Al2O3(0001) (α phase, clean surface), surface Al atom (bonded to 3 O, and to C of the adsorbate; 0.4 Å above the adsorbate-free surface's top heavy atom) beside intact adsorbed ZrCp(NMe2)3, 0.73 nm⁻² coverage / HSE06 ΔSCF on r2SCAN+rVV10 geometries (remark: its lab check passed, but had no case like this; partly dissociated, with a bond stretched by over 18%; at best metastable, as a reacted form is lower) / core-level Al 2p3/2 binding-energy shift (relative to the substrate's own line): -0.37 eV
SiMe2Cl2 adsorbed on α-cristobalite SiO2(101) with 4.9 single silanols per nm², coverage 0.61 × 10¹⁴ cm⁻², molecular state / RPBE-D3//r2SCAN+rVV10 (remark: the same calculation in r2SCAN+rVV10 missed its lab check) / adsorption energy (negative if bound): -0.47 eV
second transition state in the aqueous cleavage of the Si-O bond of Si(OSiH3)F2-OSiH3 (a cluster model of SiO2) by water (helped by NH4⁺), 3 further explicit waters, etchant at 1 mol/L, associative path; at this point: H transfer / ωB97M-V/SMD//B3LYP-D4 / Si-O Wiberg bond order (bond to the leaving group): 0.71 / intrinsic atomic orbital charge on the central Si: 1.96 e / intrinsic atomic orbital charge on the leaving O: -1.02 e
mono-F-terminated Si(100)-(2×1) (one F bonded to each dimer atom), etch step (*Ge)SiF3 + *Ge-F → *Ge + *Ge + SiF4(g) (SiF4 leaving, with a neighbour's F; once the site has reacted with 2 F2; Ge in place of three of the site's Si neighbours), cell area 1.18 nm² / HSE06-D3(BJ)//r2SCAN+rVV10 with a ωB97M-V cluster correction (remark: r2SCAN+rVV10 missed its lab check on barriers) / activation barrier: 0.65 eV / reverse barrier (from the adsorbed products): 0.94 eV
amorphous Ga-Zn mixed oxide with a molar Ga-to-Zn ratio of 2:1, O atom (neighbours Ga at 1.84 Å (which has 4 O), Ga at 1.86 Å (4 O), Ga at 2.03 Å (5 O); 2.8 Å from the defect) at interstitial H (charge -1; as H on metal; nearest metals Ga at 1.6 Å, Zn at 1.8 Å, Ga at 2.9 Å, Ga at 3.2 Å and Zn at 3.2 Å) / LAK ΔSCF on r2SCAN geometries (remark: not checked against measurements; a learned potential made the glass; usually not the lowest form at this charge; includes a lasting rearrangement of the glass; without the cell's charged background, about 0.2 eV higher per unit of positive charge) / core-level O 1s binding-energy shift (relative to its element's mean in the defect-free film): 0.26 eV
dissociation of adsorbed SiH3F into adsorbed SiH2F and H on Ir(111) / optB88-vdW//rev-vdW-DF2 (remark: the same calculation in rev-vdW-DF2 missed its lab check; it probably has a faster way to split; no saddle, as the path falls straight to the products; a reactant or product has no intact minimum; further bonds break past the saddle) / energy of the proposed path's top relative to the gas-phase reactant: -2.35 eV
reaction 5 TiSi(s) + Si2Cl6(g) → 7/2 TiSi2(s) + 3/2 TiCl4(g) / r2SCAN+rVV10//rev-vdW-DF2 (remark: this method missed its lab check, putting depositions too far uphill) / electronic reaction energy: -0.62 eV / reaction free energy with each gas at 1 bar (200 °C): -1.13 eV / reaction free energy with each gas at 1 bar (300 °C): -1.23 eV / reaction free energy with each gas at 1 bar (400 °C): -1.32 eV
an O vacancy near the interface of monoclinic ZrO2(001) on amorphous SiO2, 0.6 Å into the amorphous SiO2 from interface 1, at a site bonded to 1 Si + 1 Zr / HISS (remark: one site in one model; the same calculation in HSE06 missed its lab check) / effective correlation energy U (charge +1): -0.50 eV / effective correlation energy U (charge 0): 0.93 eV
a-Al2O3/a-InGaZnO4 stack, Zn atom (bonded to 3 O at 1.89 to 2.07 Å and 1 F at 2.09 Å; bonded to the added F; 1.8 Å into the amorphous InGaZnO4 from the interface) at an O vacancy with added F (charge +1; 2.3 Å into the amorphous InGaZnO4 from the interface) in a stack / HSE06 ΔSCF (remark: atoms' shifts narrowly missed their lab check; one small model of the interface) / core-level Zn 2p binding-energy shift (relative to the same atom without the defect): 0.66 eV
SiO2 on Si0.75Ge0.25(001) biaxially strained to the Si lattice constant, O atom (bonded to 2 Si at 1.63 to 1.64 Å with an angle of 146°; 2.6 Å from the defect's centre; 4.5 Å into the amorphous SiO2 from the interface) at an O vacancy (charge 0; 3.0 Å into the amorphous SiO2 from the interface) in a stack / r2SCAN ΔSCF on HSE06 geometries (remark: atoms' shifts narrowly missed their lab check; one small model of the interface; the alloy is an ordered stand-in) / core-level O 1s binding-energy shift (relative to the mean line inside the amorphous SiO2 without the defect): -0.24 eV
bare (100) face of TiN, reaction MoO2Cl2 → MoO2Cl* + Cl* at a full inhibitor layer of aniline (bound by aniline → C6H6N* + ½ H2; 4.5 per nm²), less one molecule per cell,, supercell area of 1.78 nm² / optB88-vdW//r2SCAN+rVV10 (remark: not checked against measurements) / transition-state energy (relative to the separated reactants): -3.03 eV / activation barrier (from the adsorbed state): 0.69 eV / shift of the transition-state energy by the inhibitor (inhibited less uninhibited surface, each at its best site): 0.45 eV / reaction energy (from the separated reactants to the adsorbed products): -3.03 eV
H_i defect in amorphous Ga-Zn oxide, cation ratio Ga:Zn = 5:1, 174-atom supercell, sample 7, E_F at the CBM, referenced to ½H2 / HISS (remark: a learned potential made the glass; not checked against measurements; includes a lasting rearrangement of the glass) / formation energy at the most stable site (charge -1, as a hydroxyl beside two trapped electrons): -0.09 eV
I on Se's site in free-standing monolayer 1T-PtSe2 / r2SCAN+rVV10 (remark: a lower bound, as the guest's own compounds aren't counted; not checked against measurements) / formation energy when neutral (Pt-rich, with I from solid I): 0.58 eV / formation energy when neutral (Se-rich, with I from solid I): 1.11 eV
wurtzite aluminum nitride, complex formed by a germanium-for-aluminum substitution and an aluminum-site vacancy, charge -2, atom: N with 3 Al at 1.79 Å, 2.1 Å from the defect / DFT (r2SCAN) / Bader charge of N (ground state): -2.34 e / change in the Bader charge of N (from the perfect crystal): 0.07 e
homogeneous gas reaction SiH2Cl2 + H → SiH2Cl + HCl (abstraction by H) / ωB97M-V//ωB97X-D3(BJ) / Eckart tunneling factor at the highest transition state (100 °C): 1 / Eckart tunneling factor at the highest transition state (200 °C): 1 / Eckart tunneling factor at the highest transition state (300 °C): 1 / Eckart tunneling factor at the highest transition state (400 °C): 1
amorphous HfO2 with 6.7×10¹⁴ OH/cm², reaction O-H* + HfI4 → O-HfI3* + HI at a full inhibitor layer of (dimethylamino)trimethylsilane (bound by SiMe3(NMe2) + H* → SiC3H9* + C2H7N; 2.5 per nm²), less one molecule per cell,, supercell area of 1.19 nm² / HSE06-D3(BJ)//r2SCAN+rVV10 (remark: not checked against measurements; one patch of a glass that a learned potential made) / reaction energy (from the separated reactants to the adsorbed products): -2.59 eV / reaction energy (from the separated reactants to the separated products): -1.97 eV